Simulation summary

We ran MACE-MPA-0 (machine-learned potential) on MoFePtNi (No. 119) (remark: without LO-TO splitting) and found that its highest optical phonon frequency at Γ is 218 cm-1.